- amorphous Ta2O5 surface bearing 4.7 OH groups per nm², reaction O-Hf(NMe2)3* + H2O → O-Hf(NMe2)2(OH)* + HNMe2 (co-reactant's ligand exchange; following O-H* + Hf(NMe2)4 → O-Hf(NMe2)3* + HNMe2; the grafted Hf is bonded to one O and one OH of the surface), 1.27 nm² surface cell: r2SCAN+rVV10 (remark: one patch of a glass that a learned potential made; the starting surface has a lower form) Bader charge on the reacting Hf atom in the transition state 2.54 e, Bader charge on the reacting N atom in the transition state -1.25 e, Bader charge on the reacting O atom in the transition state -1.23 e, Bader charge on the reacting H atom in the transition state 0.59 e